DFT results

Q: What does r²SCAN+rVV10 give for MnZn₅Sn₅SiSb₃As₉ [P1]?
A: The formation energy is -0.18 eV/atom.